Simulation summary

(101̄0) hexagonal Ir₂B₃ surface (P6₃/mmc, no. 194), 5.4 Å film | r2SCAN (remark: doubtful) | work function φ 5.2 eV
monoclinic InGa₄P₃NSb (Cm, no. 8) | HSE06 | computed Eg 0.0 eV
monoclinic Sn₂Ge₃SSe₄ (Cm, no. 8), neutral Ge vacancy (V_Ge) (site 2 of 3), 30-atom cell, from the pure elements | LDA (remark: doubtful: it includes the strain energy of another functional's geometry) | formation energy 0.6 eV
tetragonal Y₅Al₃C₄ (P4/mbm, no. 127), C-site P (P_C) (next to 1 Al), 1 in 16 | r2SCAN+SOC | density of states N(E) averaged over approximately EF ± 0.4 eV 0.275 states/eV per atom
(010) monoclinic CdZn₂S₃ surface (Cc, no. 9), 11.7 Å film | Stillinger-Weber (force field) | specific surface energy 1.1 J/m2
FeSi-type PtAl, Al-site Ge (Ge_Al), 1 in 16 | HSE06 | ΔE_sub 1.5 eV
La4Zr3O12 (R-3), neutral Zr vacancy (site 1 of 2), 38-atom cell | r2SCAN | computed maximum bandgap in the neighbourhood of the Fermi energy 3.613 eV | computed occupied-unoccupied gap 0.000 eV
tetragonal Cs₂InBr₅ (P4/mmm, no. 123) | PBEsol+D3 | incompressibility 15 GPa
(101̄1) rhombohedral LaY₄Al₂ surface (R3̄m, no. 166), 13.5 Å film | HISS | computed Eg 0.0 eV
trigonal Ba₃PbSn₂O₉ (P3̄m1, no. 164), neutral Ba vacancy (V_Ba) (site 2 of 2), 30-atom cell, from the pure elements | MACE-MPA-0 (machine-learned potential) | formation energy 8.5 eV
rhombohedral Ag₂CuAl₂ (R3m, no. 160), neutral Ag vacancy (V_Ag) (next to 9 Ag and 3 Cu), 35-atom cell | r2SCAN | density of states N(E) averaged over approximately EF ± 0.4 eV 0.294 states/eV per atom
rhombohedral ordered Ga₀.₄Al₀.₆N (R3m, no. 160), neutral N vacancy (V_N) (site 1 of 5), 40-atom cell | optB88-vdW (remark: doubtful) | total magnetization of the cell 0.120 μ_B | max. atomic spin moment ms 0.016 μ_B
Ba3CuIn (C2/m), neutral Ba vacancy (4-fold site), 30-atom cell | HISS (remark: doubtful: a reported test of magnetic order or of stability may not show what is said of it) | density of states N(E) averaged over approximately EF ± 0.4 eV 0.758 states/eV per atom
In2GaSbP2 (C2/m) | r2SCAN | density of states N(E) averaged over approximately EF ± 0.4 eV 0.380 states/eV per atom | alloy formation enthalpy from the C2/m parent compounds In₂GaSb₃ and In₂GaP₃ 15.69 meV atom⁻¹
cubic TaFe₂Sn (Fm3̄m, no. 225), neutral Sn vacancy (V_Sn), 32-atom cell | r2SCAN (remark: not the ground state) | average outward movement of the atoms coordinating the defect site -0.414 Å | maximum atomic displacement in the host lattice 0.414 Å
tetragonal Hf₂Si (I4/mcm, no. 140), Si-site Au (Au_Si), 1 in 8 | PBEsol | density of states N(E) averaged over approximately EF ± 0.4 eV 0.639 states/eV per atom
tetragonal La₃W₂N₆ (I4/mmm, no. 139), neutral La self-interstitial (Laᵢ), 33-atom cell, from the pure elements | r2SCAN+SOC (remark: doubtful: it includes the strain energy of another functional's geometry) | formation energy 4.2 eV
TiTaFeCo (F-43m), neutral Ta-on-Fe antisite, 32-atom cell, from the pure elements | SevenNet-0 (machine-learned potential) | formation energy 1.6 eV
tetragonal AgAl (P4/nmm, no. 129) | HSE06 | density of states N(E) averaged over approximately EF ± 0.2 eV 0.257 states/eV per atom
(100) tetragonal NbPd₄ surface (I4/m, no. 87), 15.6 Å film | r2SCAN | ⟨dNN⟩ 2.709 Å | separation of the film's two opposite outermost atomic planes 14.91 Å | minimum nearest-neighbour distance 2.650 Å
BaCaGa2Si2 (P63/mmc), neutral Si-on-Ga antisite, 36-atom cell | HSEsol | density of states N(E) averaged over approximately EF ± 0.4 eV 0.309 states/eV per atom
triclinic Hg₁₀SSeTe₈ (P1, no. 1), Te-site Bi (Bi_Te) (site 7 of 8), 1 in 16 | PBE0 (remark: doubtful) | total magnetization of the cell 0.500 μ_B | max. atomic spin moment ms 0.152 μ_B
(100) tetragonal ScPd₇Ge₂ surface (I4/mmm, no. 139), 8.0 Å film | PBEsol | specific surface energy 1.6 J/m2
hexagonal Tl₃PO₄ (P6₃, no. 173) | r2SCAN | computed maximum bandgap in the neighbourhood of the Fermi energy 2.966 eV | computed occupied-unoccupied gap 2.966 eV
(100) orthorhombic NaCuZrTe₃ surface (Pnma, no. 62), 22.1 Å film | HISS | ionisation energy 4.1 eV
InGa2As2Sb (I-4m2), (100) surface, 4.2 Å film | LDA | ionisation energy 4.9 eV
orthorhombic TlF₃ (Pnma, no. 62) | HSEsol | computed Eg 3.1 eV
trigonal Au₄Ga₃Sn₃ (P3m1, no. 156), neutral Ga-on-Au antisite (Ga_Au) (site 2 of 4), 40-atom cell, from the pure elements | HSE06 (remark: doubtful: it includes the strain energy of another functional's geometry) | formation energy 0.6 eV
monoclinic CsTlIn₂I₄ (P2/m, no. 10) | r2SCAN0 | computed maximum bandgap in the neighbourhood of the Fermi energy 3.191 eV | computed occupied-unoccupied gap 3.191 eV
Y4Ir7Ge6 (Im-3m), neutral Ir interstitial, 34-atom cell | r2SCAN | density of states N(E) averaged over approximately EF ± 0.4 eV 0.346 states/eV per atom
In3Al2NP4 (Cm), neutral Al vacancy (next to 1 N), 30-atom cell | PBEsol | computed maximum bandgap in the neighbourhood of the Fermi energy 0.478 eV | computed occupied-unoccupied gap 0.000 eV
monoclinic Sn₂Ge₃Se₄Te (Cm, no. 8) | PBEsol (remark: without LO-TO splitting) | maximum zone-center phonon frequency (no LO-TO splitting) 177 cm⁻¹